Simulation summary

According to DFT (r2SCAN), Al3GaH12 [R-3m] has an excess enthalpy over a mechanical mixture of Fd-3m AlH3 and Fd-3m GaH3 of 9.765 meV atom⁻¹.
At the PET-OMat-S (machine-learned potential) level, a (100)-oriented Pt2Ge3 surface [Pnma] (8.2 Å thin film) shows a γ_surf of 1.48 J/m².
According to PBE+D3(BJ), neutral indium on the silver site in L12 Ag3In (supercell of 32 atoms) (remark: doubtful) has a D(E) averaged from about 0.4 eV below to about 0.4 eV above E_F of 0.322 states/eV per atom.
According to PBE+D3(BJ), a (010)-oriented ordered Al0.5Ga0.5As surface [Cm] (6.0 Å thin film) has a theoretical lowest direct bandgap of 0.976 eV.
According to DFT (r2SCAN), oxygen-site phosphorus (next to 1 Ir and 2 Ti) in TiIrO4 [Pmmm] (substitution level 1/16) (remark: doubtful: it includes the strain energy of another functional's geometry) has an energy of substitution of 6.14 eV.
According to DFT (PBE), a neutral carbon self-interstitial in TiVC2 [R-3m] (relative to the pure elements, supercell of 28 atoms) has an E_f of 3.03 eV.
According to DFT (PBE), copper-site gold in AlCu [P6_3/mmc] (dopant: Au, 25%) has a D(E) averaged from about 0.4 eV below to about 0.4 eV above E_F of 0.278 states/eV per atom.
According to DFT (PBEsol), a (100)-oriented Ga3AsSb2 surface [I-4m2] (4.2 Å thin film) has a theoretical lowest direct bandgap of 0.736 eV.
According to DFT (PBE), BiSb [P21/m] has a volume per atom of 34.8 A^3/atom.
According to DFT (LDA), the (100) surface of In5As3Sb2 [I-4m2] (4.4 Å film) (remark: doubtful: it includes the strain energy of another functional's geometry) has a γ_surf of 0.49 J/m².
According to DFT (r2SCAN), a (11-20)-oriented layered LiTiO2 surface (8.6 Å thin film) has a work function φ of 2.81 eV.
According to DFT (PBE), a (11-20)-oriented lithium borocarbide surface [P6_3/mmc] (5.5 Å thin film) has an electron affinity (EA) of 3.37 eV.
According to DFT (LDA), a (110)-oriented C11b Cr2Al surface [I4/mmm] (4.1 Å thin film) (remark: doubtful) has a theoretical band gap of 0.00 eV.
At the DFT (PBE) level, titanium dioxide (anatase) shows a theoretical band gap of 2.13 eV. When TiO2 (I41/amd) is measured, the band gap is 3.2 eV (anatase, bulk value).
At the DFT (PBEsol) level, a (0001)-oriented iron(III) oxide surface [R-3c] (8.8 Å thin film) (remark: doubtful) shows a γ_surf of 1.35 J/m². In experiments on Fe2O3 (haematite, R-3c), the mean surface energy is 1.357 J/m² (surface free energy in vacuo).
According to DFT (PBEsol), ordered Ta0.5Nb0.5C [P-6m2] has a lattice constant a of 3.026 Å, a c-axis lattice parameter of 5.721 Å, a mass density of 10.91 g cm⁻³, a mean distance to the closest neighbouring atom of 2.256 Å and a minimum distance between any two atoms of 2.254 Å.